DFT results

| formula | space group | case | functional | electronic density of states near the Fermi level (within about 0.4 eV) [states/eV per atom] |
|---|---|---|---|---|
| CuZr4P | P4/mcc, #124 | neutral missing copper atom, cell size N_atoms = 24 | r²SCAN | 0.831 |